Simulation summary

tetragonal Ni3Co3IrMo (space group P-4m2, #115) by HSE06 (remark: doubtful) -> mean atomic volume 12.4 A^3/atom
tetragonal Ni2NpSi2 (space group I4/mmm, #139) by LDA -> mean atomic volume 14.0 A^3/atom